First-principles data

clean α-Al2O3(0001) slab, surface Al atom (bonded to 6 O; 0.7 Å below the adsorbate-free surface's top heavy atom) beside the adsorbed product of the step SiMe2(NMe2)2 → SiMe2(NMe2)* + NMe2*, 0.73 nm⁻² coverage | HSE06 ΔSCF on r2SCAN+rVV10 geometries (remark: its lab check passed, but had no case like this; its calibration, in a metal, may not carry over; the product may have lower forms) | Al 2p3/2 XPS peak position on a binding-energy scale zeroed at the adsorbate-free surface's vacuum level and calibrated with one measured line: 78.77 eV